Computed values

Compound & Space group & Case & Theory & Remark & Result \\
\hline
θ-Al2O3 & - & Hf–vacancy complex (Hf_Al–V_O), charge 0, spin 1/2, on the Al site with 6 O at a mean 1.93 Å and the O site with 3 Al at a mean 1.79 Å, about Cs symmetry, nucleus: O with 2 Al at 1.75 to 1.89 Å and 1 Hf at 2.07 Å, 2.07 Å from the atom with the most spin, mean of 2 alike & DD-PBE0 on HSE06 geometries & the sign means little, as η is near 1 & eQV_zz/h at the ¹⁷O nucleus -2.37 MHz \\
baddeleyite (ZrO2) & - & Ca–Ta complex (Ca_Zr–Ta_Zr), charge 0, spin 1/2, about C1 symmetry, nucleus: O with 3 Zr at 2.06 to 2.23 Å, 2.61 Å from the atom with the most spin & r²SCAN on HSE06 geometries & this charge is never the stable one & eQV_zz/h at the ¹⁷O nucleus -1.90 MHz; Voronoi spin population of the atom 0.092 electrons \\
low quartz (SiO2) & - & Hf–Cu complex (Hf_Si–Cu_i), charge +2, spin 1/2, about C1 symmetry, nucleus: O with 2 Si at 1.65 to 1.66 Å and 1 Cu at 2.24 Å, 2.24 Å from the atom with the most spin & r²SCAN on HSE06 geometries & the sign means little, as η is near 1 & eQV_zz/h at the ¹⁷O nucleus -4.31 MHz \\
baddeleyite-type HfO2 & - & Sn–Cu complex (Sn_Hf–Cu_i), charge +2, spin 1/2, about C1 symmetry, nucleus: O with 1 Cu at 1.91 Å, 2 Hf at 2.15 to 2.21 Å and 1 Sn at 2.17 Å, 1.91 Å from the atom with the most spin & r²SCAN on HSE06 geometries & the sign means little, as η is near 1 & eQV_zz/h at the ¹⁷O nucleus -3.24 MHz \\
β-Ga2O3 & C2/m & N–Zn complex (N_O–Zn_Ga), charge +3, spin 1/2, on the Ga site with 4 O at a mean 1.84 Å and the O site with 3 Ga at a mean 1.91 Å, about Cs symmetry, nucleus: O with 3 Ga at 1.81 to 1.95 Å, 3.04 Å from the atom with the most spin & r²SCAN on HSE06 geometries & - & eQV_zz/h at the ¹⁷O nucleus 6.51 MHz; Voronoi spin population of the atom 0.008 electrons \\